Simulation summary

## K2MgCl4 [I4/mmm]
r2SCAN+rVV10 and r2SCAN results
wavenumber ν̃ of the most intense IR line: 326 cm-1
integrated intensity of the strongest infrared absorption band: 439 km/mol
total infrared intensity: 1229 km/mol
highest polar LO phonon frequency: 369 cm-1

## C15 HfNi2
r2SCAN meta-GGA results
wavenumber of the most intense Raman band: 131 cm-1

## WMoSe4 [No. 187]
r2SCAN+rVV10 and r2SCAN results
largest squared electromechanical coupling factor for thickness-shear vibration: 1.8 %
maximum effective transverse piezoelectric coefficient e_31,f: 0.54 C/m²
max. energy harvesting FoM: 2.1 GPa

## Zn4MnOS4 [No. 8], at a temperature of 300 K
r2SCAN meta-GGA results
lattice contribution to the thermal conductivity: 11 W m⁻¹ K⁻¹
phonon thermal conductivity of the isotopically pure crystal: 11 W m⁻¹ K⁻¹
lattice thermal conductivity at a grain size of 100 nm: 5.1 W m⁻¹ K⁻¹
thermal diffusivity of the lattice: 5.4 mm²/s
constant-volume volumetric heat capacity ρc_v: 2.04 MJ/(m³ K)
heat-capacity-weighted anharmonic linewidth-to-frequency ratio in percent: 2.4

## Sc2SiTe [No. 166]
PBEsol + SOC results
Drude plasma energy: 2.9 eV
rms Fermi velocity √⟨v_F²⟩: 0.58 ×10⁶ m/s
Fermi-level density of states g(E_F) summed over spin: 0.20 per eV per atom
λ_ep: 0.13
transport e-ph coupling strength (λ_tr): 0.14
phonon energy at which the cumulative transport electron-phonon coupling reaches half its total: 26 meV

## WMoSeS3 [P3m1]
r2SCAN+rVV10 and r2SCAN results
elastic constant C11: 232 GPa
elastic constant C12: 55.8 GPa
elastic constant C13: 10.6 GPa
elastic constant C33: 48.5 GPa
elastic constant C44: 15.6 GPa
elastic constant C14: 0.0 GPa

## ZrGeTe4 [No. 36]
r2SCAN+rVV10 results
hull distance: 0.0 meV/atom
cohesive energy per atom: 3.94 eV per atom
mass density: 6.23 g/cm3
SOC-corrected formation energy: -0.595 eV per atom

## CrSnRuO6 [No. 102]
PBEsol+U results
high-frequency dielectric constant: 12.1
vibrational part of the static dielectric constant: 9.12
index of refraction: 3.47
refractive index anisotropy (Δn): 0.117
reflectivity below the band gap: 0.306
electronic polarizability volume: 18.4 Å³ per formula unit